Calculated properties

Compound & Symmetry & Method & K$_0$ [GPa] \\
\hline
monoclinic LiAgSiS$_3$ & Cc & r2SCAN+rVV10 & 50 \\
Sn(PO4)(OH)·H2O & P-1 & r2SCAN & 54 \\
monoclinic Na$_4$MgGa$_2$SnO$_8$ & P2/m & r2SCAN+rVV10 & 126 \\
triclinic Y$_5$W$_6$O$_{26}$ & P$\bar{1}$ & r2SCAN+U & 75 \\